Calculated properties

Sr2Bi2O2Te3 (C2/m) by DFT (PBEsol) => bulk elastic modulus 35 GPa
Cu-Ag compound CuAg (Pmmn) by DFT (PBEsol) => bulk elastic modulus 136 GPa
Th2NBiO (P3m1) by DFT (PBEsol) => bulk elastic modulus 115 GPa
tungsten cobalt silicide (WCo3Si4) (R3) by PET-OMat-S (machine-learned potential) => bulk elastic modulus 188 GPa
rubidium thallium bromide (Rb4TlBr5) (I4) by r2SCAN meta-GGA => bulk elastic modulus 15 GPa
VRuIrGa (F-43m) by HSE06 hybrid DFT => bulk elastic modulus 272 GPa
ThCdNAs (R-3m) by SevenNet-0+D3(BJ) (machine-learned potential) => bulk elastic modulus 93 GPa
Ti3VCN (Imm2) by MACE-MPA-0 (machine-learned potential) => bulk elastic modulus 176 GPa
cadmium mercury zinc telluride (Cd2HgZnTe4) (P-4m2) by Stillinger-Weber (force field) => bulk elastic modulus 45 GPa
strontium gold antimonide (SrAu4Sb) (F-43m) by DFT (PBEsol) => bulk elastic modulus 106 GPa
Ba-Cu compound Ba4Cu (Pm-3m) by SevenNet-0 (machine-learned potential) => bulk elastic modulus 16 GPa
CdZn2HgSTe3 (Amm2) by Stillinger-Weber (force field) => bulk elastic modulus 57 GPa
Cu-Ga-Al compound Cu2GaAl3 (P-4m2) by DFT (PBEsol) => bulk elastic modulus 103 GPa
sodium barium strontium antimonide (Na2BaSrSb2) (P-4m2) by N12 => bulk elastic modulus 23 GPa
NaAgIn2Se3Te (P1) by DFT (PBEsol) => bulk elastic modulus 29 GPa
SnGeSeTe (P2_1/m) by DFT-LDA => bulk elastic modulus 35 GPa
SiO2 (C222_1), at 2 GPa by PET-OMAD-S (machine-learned potential) => bulk elastic modulus 31 GPa; vs measured: SiO2 (amorphous) at ambient pressure: bulk modulus 36.9 GPa
scandium zirconium gallium nitride (Sc2ZrGaN) (P4/mmm) by DFT (PBEsol) => bulk elastic modulus 133 GPa
titanium niobium germanide (TiNbGe) (P-62m) by PET-OMAD-S (machine-learned potential) => bulk elastic modulus 152 GPa
indium gallium aluminum antimonide (In2Ga3Al2Sb7) (R3m) by PET-MAD-S 1.6 (machine-learned potential) => bulk elastic modulus 47 GPa
Y2Fe2Ga (Immm) by SevenNet-0 (machine-learned potential) (remark: doubtful: it relaxed to a cell whose proportions differ from the given one's by over 8%) => bulk elastic modulus 81 GPa
Cs2SCl6 (Fm-3m) by DFT (PBEsol) => bulk elastic modulus 12 GPa
zinc indium aluminum telluride (ZnInAlTe4) (I-4) by PET-MAD-S 1.6 (machine-learned potential) => bulk elastic modulus 29 GPa
Fe3Ti2Si (P-3m1) by r2SCAN meta-GGA => bulk elastic modulus 234 GPa
magnesium indium gallium selenide (MgInGa4Se8) (F-43m) by DFT (PBEsol) => bulk elastic modulus 61 GPa
W-Rh compound WRh3 (Pm-3m) by vdW-DF3-opt2 => bulk elastic modulus 303 GPa
Ta2W2Cu (I4/mmm) by DFT (PBEsol) => bulk elastic modulus 245 GPa
scandium palladium arsenide (ScPdAs) (F-43m) by DFT (PBEsol) => bulk elastic modulus 121 GPa
Ta-Ru-Al compound Ta2Ru3Al (Cmmm) by SevenNet-l3i5 (machine-learned potential) (remark: doubtful: it relaxed to a cell whose proportions differ from the given one's by over 8%) => bulk elastic modulus 263 GPa
Mn-Re-Ir compound MnReIr10 (C2/m) by MACE-MPA-0 (machine-learned potential) => bulk elastic modulus 362 GPa
LaAl (Pm-3m) by DFT (PBEsol) => bulk elastic modulus 55 GPa
In2C3N6 (R32) by PET-MAD-S 1.6 (machine-learned potential) => bulk elastic modulus 80 GPa